According to r²SCAN+rVV10, initially pristine α-MoO3(010) with HF adsorbed at 5.4 nm⁻² (lateral cell area of 1.29 nm²) (remark: a rebuilt layer, which a real surface needn't reach; from a provisional projection; the slab may be too thin) has a mean H-O ICOHP (added H bonded to 1 O) of -9.18 eV and a mean H-O bond order ICOBI (added H bonded to 1 O) of 0.73.

At the r²SCAN+rVV10 level, tetragonal SrTiO3(001) with TiO2 termination, initially bare, after uptake of 9.9 HCl/nm² (lateral cell area of 1.21 nm²) (remark: a rebuilt layer, which a real surface needn't reach; from a provisional projection) shows a mean H-O ICOHP (added H bonded to 1 O) of -9.36 eV and a mean H-O bond order ICOBI (added H bonded to 1 O) of 0.77.